Calculated properties

formula, space group, system, functional, remark, electron effective mass m* [m_0]
VTe2H, "R3m, no. 160", "2D slab, 3 layers", HSE06+D3, -, 0.50
Ag3VSe4, "P-43m, no. 215", -, HSE06 hybrid DFT, doubtful, 4.08
WMo2SSe5, "Cm, no. 8", "2D slab, 1 layer", rev-vdW-DF2, -, 0.54
NaLiCaMgBr6, "R3, no. 146", -, HSE06 hybrid DFT, -, 0.33